Simulation summary

At the r²SCAN level, wurtzite-structure ZnO with 4.17% cation-site occupancy by aluminum and 2.08% charge-compensating metal-site vacancies (unstressed, disorder represented by a single Zn45Al2O48 quasirandom cell) (remark: not checked against measurements) shows a kt^2 of 8.6 %.
At the HSE06 at r²SCAN's lattice level, P_S in zinc-blende ZnS (space group #216) (charge state +3, C1 symmetry) (remark: the defect has a further local mode, which wasn't calculated; the cell may be too small) shows a ⟨d(P–S)⟩ (defect P, 2 neighbors, 64-site cell, 1 k-point) of 2.160 Å.
At the r²SCAN level, interstitial Cr in RuSi (space group Pm-3m) (remark: not checked against measurements; it pushes an atom of Si off its site) shows a dissolution energy of Cr, referenced to bulk Cr of 6.99 eV.
According to r²SCAN+rVV10, the reaction As-As + HCl → As-Cl + H-As of one molecule with one As-As bond in amorphous As2Se3 (at one 2.52 Å bond picked as typical, with the attacked As bonded to 2 Se and 1 As, and the leaving As to 2 Se and 1 As at angles of 93° and 106° to the bond) (remark: a learned potential made the glass) has a calculated electronic gap of the cell at k = 0 before the gas molecule enters of 1.40 eV, a calculated Γ-point electronic gap of the cell in the initial state (molecule in place, not yet reacted) of 1.39 eV and a calculated zone-centre energy gap of the cell at the product geometry of 1.44 eV.
According to HSE06+D3(BJ), a vacant O site near the amorphous SiO2/monolayer MoS2 interface (8.0 Å into the amorphous SiO2 from interface 1, total charge +1, reaction: Si-H-Si → Si-Si + H on a nearby anion) (remark: one path at one site in one model; may include a change elsewhere in the stack; not checked against measurements) has an activation barrier in the forward direction of 2.42 eV.
According to r²SCAN+rVV10//rev-vdW-DF2, the reaction MoF6* → MoF5* + F* on Mo(110) precovered with 14.3 Al per nm² (1.12 nm² cell) (remark: the same calculation in rev-vdW-DF2 missed its lab check on clean surfaces' barriers; the saddle is mainly another motion than the bond's breaking) has an ETS relative to the gas-phase reactant of -4.13 eV.
At the harmonic transition-state theory on optB88-vdW//rev-vdW-DF2 level, the reaction Rh(EtCp)(CO)2* → Rh(EtCp)(CO)* + CO* on Rh(111) precovered with 7.6 CO per nm² (1.57 nm² surface supercell) (remark: the same calculation in rev-vdW-DF2 missed its lab check on clean surfaces' barriers; any barrier to entering the layer is left out; may be too fast, as any rise to the separated fragments isn't counted) shows a log10 of the reactive sticking coefficient at 300 °C, neglecting site blocking by the layer of 0.0.
According to r²SCAN-D4//ωB97X-D3(BJ), the product complex of the gas-phase ligand exchange Hf(N(CH3)2)4 + AlI3 → Hf(N(CH3)2)3I + Al(N(CH3)2)I2 (singlet) (remark: not checked against measurements) has a 298 K enthalpy referenced to the isolated reactants of -249.9 kJ/mol.